First-principles data

## 4H-carborundum, F substitutional on C, 4H phase, F displaced from the C h site on relaxation, -1 charge state, 1×10²⁰ defects per cm³, without scattering by free carriers, isotropic average
r2SCAN + T-matrix and Boltzmann transport results
remark: this method missed its lab check on dopants that give free carriers; the defect's scattering is probably a little low
lattice thermal conductivity at 300 K (with only the defect's force-constant change): 173 W/(m K)